Computed values

When AgBiTe2 (rocksalt (B1), Fm-3m) is measured, the band gap is 0.3 eV. We ran r2SCAN+rVV10 on silver bismuth ditelluride in P212121 and found that its calculated band gap is 0.72 eV.

When VTaSi in P4/nmm is calculated with r2SCAN, the magnetic moment per atom is 0.00 μ_B/atom.

We ran r2SCAN+U fit to orders on VCaNaF5 in C2/m (transition: Néel) and found that its mean-field Néel temperature T_N from energy mapping is 260 K, its Weiss temperature θ from a fit to spin-configuration energies is -265 K, its magnon band width W_mag (fit to spin configurations) is 44 meV and its magnon velocity vm by energy-mapping analysis is 19.8 km/s.

When ZrHfCs2Te6 in Fm-3m is calculated with r2SCAN, the compression modulus is 43 GPa.

When VBrCl2 in P-1 is calculated with r2SCAN+U, the net magnetization is 0.00 T and the energy of the lowest non-ferromagnetic order relative to the ferromagnetic state is -1 meV per magnetic atom.

We ran r2SCAN+rVV10 on PtAcSb in P213 and found that its modulus of rigidity (G) is 27.7 GPa and its Young's modulus is 74.7 GPa.

When ZnKSeF in P4/nmm is calculated with r2SCAN+rVV10, the volumetric mass density is 4.05 g/cm3 and the cohesive energy (E_coh) is 3.17 eV atom⁻¹.

When SnSrF6 in R-3 is calculated with r2SCAN, the volumetric mass density is 3.35 g/cm3, the ΔE vs. competing phases is 16 meV atom⁻¹ and the cohesive energy (E_coh) is 4.61 eV atom⁻¹.

When WFe2O6 in I4122 is calculated with PBE, the volumetric mass density is 1.82 g/cm3, the ΔE vs. competing phases is 111 meV atom⁻¹ and the cohesive energy (E_coh) is 5.67 eV atom⁻¹.

We ran r2SCAN on CuPt-ordered GaAs0.5P0.5 and found that its volume per atom is 21.5 Å³/atom.

We ran PBEsol, harmonic on Re3Mo3Nb in P-6m2 and found that its minimum PBEsol ω_opt at Γ (< 0 if imaginary) is 99 cm⁻¹, its PBEsol wavenumber of the highest mode at q = 0 with no LO-TO correction is 276 cm⁻¹, its lowest phonon frequency at cell-doubling q-points (PBEsol, negative if imaginary) is 67 cm⁻¹, its largest imaginary phonon frequency from PBEsol (shown as negative, 0 if none) is 0 cm⁻¹, its maximum phonon frequency (PBEsol) is 282 cm⁻¹ and its average phonon frequency (PBEsol) is 157 cm⁻¹.

When disodium peroxide in Immm is calculated with HSE06, the calculated band gap is 3.97 eV.